Simulation summary

1. Ru(0001) slab with an ordered (2×2) overlayer of O adatoms in threefold hcp positions (¼ monolayer), surface Ru atom (bonded to 9 Ru, and to 2 O of the adsorbate; 1.3 Å below the adsorbate-free surface's top heavy atom) beside intact adsorbed RuO4, adsorbate coverage of 0.99 per nm²: r²SCAN ΔSCF on r²SCAN+rVV10 geometries (remark: its lab check passed, but had no case like this; partly dissociated, with a bond stretched by over 18%; at best metastable, as a reacted form is lower) core-level Ru 3d5/2 binding energy (from the Fermi level, calibrated to one measured line) 279.84 eV, core-level Ru 3d5/2 binding-energy shift (relative to the substrate's own line) -0.16 eV, initial-state part of the Ru 3d5/2 shift (relative to the substrate's own line) -0.02 eV, final-state (screening) part of the Ru 3d5/2 shift (relative to the substrate's own line) -0.14 eV
2. RuAl(110) (clean surface), surface Ru atom (bonded to H, 6 Al and 4 Ru; level with the adsorbate-free surface's top heavy atom; one of 2 alike) beside reacted B2H6 (split into B2H4 (on Ru) and 2 × H (on Ru)), adsorbate coverage of 1.00 per nm²: PBEsol ΔSCF on r²SCAN+rVV10 geometries (remark: its lab check passed, but had no case like this; its calibration, in a metal, may not carry over; other products may be lower) core-level Ru 3d5/2 binding energy (from the Fermi level, calibrated to one measured line) 278.60 eV